{"formula": "Ti4NiZn(101) surface", "sg": "P4/mmm", "case": "11.4-Å-thick slab", "xc": "HISS", "density of states within about 0.2 eV of the Fermi level [states/eV per atom]": 0.527}
{"formula": "Ag4Al5(100) surface", "sg": "P-1", "case": "12.1-Å-thick slab", "xc": "DFT (PBEsol)", "remark": "doubtful", "density of states within about 0.2 eV of the Fermi level [states/eV per atom]": 0.371}
{"formula": "RuRh2Pd", "sg": "R-3m", "xc": "r2SCAN+SOC", "density of states within about 0.2 eV of the Fermi level [states/eV per atom]": 0.984, "mean Fermi velocity [10⁵ m/s]": 5.121}
{"formula": "Ta2Nb2C3(11-20) surface", "sg": "R-3m", "case": "7.8-Å-thick slab", "xc": "HSE06 hybrid DFT", "density of states within about 0.2 eV of the Fermi level [states/eV per atom]": 0.371}
{"formula": "orthorhombic iridium monosilicide(110) surface", "case": "5.6-Å-thick slab", "xc": "DFT-LDA", "density of states within about 0.2 eV of the Fermi level [states/eV per atom]": 0.590}
{"formula": "Y4Au3Zn", "sg": "P4/mmm", "xc": "DFT-LDA", "density of states within about 0.2 eV of the Fermi level [states/eV per atom]": 0.661}
{"formula": "Ti2STe3", "sg": "Pm", "case": "2D sheet, 1-layer slab", "xc": "rVV10", "density of states within about 0.2 eV of the Fermi level [states/eV per atom]": 0.411}
{"formula": "Ti4TaAl5", "sg": "P2/m", "xc": "HSE06 hybrid DFT", "density of states within about 0.2 eV of the Fermi level [states/eV per atom]": 0.506}
{"formula": "CoMoAs2(10-10) surface", "sg": "P63/mmc", "case": "14.8-Å-thick slab", "xc": "DFT (PBEsol)", "density of states within about 0.2 eV of the Fermi level [states/eV per atom]": 0.660}
{"formula": "UPtSn", "sg": "P-62m", "xc": "r2SCAN meta-GGA", "density of states within about 0.2 eV of the Fermi level [states/eV per atom]": 0.835, "spin polarisation near the Fermi level [%]": 62.04, "largest spin moment on one atom [μB]": 2.628}
{"formula": "RhNiSi4", "sg": "R-3m", "xc": "r2SCAN+rVV10", "density of states within about 0.2 eV of the Fermi level [states/eV per atom]": 0.171}
{"formula": "Ir2Co2NiAl5", "case": "(110) film, about 8 Å thick ({101} on the underlying tetragonal axes)", "xc": "BLYP", "density of states within about 0.2 eV of the Fermi level [states/eV per atom]": 0.599}
{"formula": "Ca2Ag", "case": "(10-10)-oriented film, ~7 Å thick, outermost Ca replaced by Mg", "xc": "r2SCAN meta-GGA", "density of states within about 0.2 eV of the Fermi level [states/eV per atom]": 0.705}
{"formula": "SrAgIn2Sn", "sg": "I4mm", "xc": "r2SCAN meta-GGA", "density of states within about 0.2 eV of the Fermi level [states/eV per atom]": 0.202}
{"formula": "CdSn3Se4", "sg": "P4/mmm", "xc": "r2SCAN meta-GGA", "density of states within about 0.2 eV of the Fermi level [states/eV per atom]": 0.073}
{"formula": "Cu2P", "case": "(111)-oriented film, slab thickness of about 12 Å", "xc": "HSE06 hybrid DFT", "density of states within about 0.2 eV of the Fermi level [states/eV per atom]": 0.332}